r2SCAN+rVV10 run on Rb2Zn3S4 (Ibam, No. 72), (001) facet finished: IP = 2.74 eV
DFT (r2SCAN) run on zinc aluminum selenide (I-4, No. 82), (100) facet finished: IP = 6.11 eV
r2SCAN+rVV10 run on Ca3Al3N5 (P-1, No. 2), (10-1) facet finished: IP = 3.34 eV
r2SCAN+rVV10 run on CdSb2O6 (P-31m, No. 162), (0001) facet finished: IP = 7.38 eV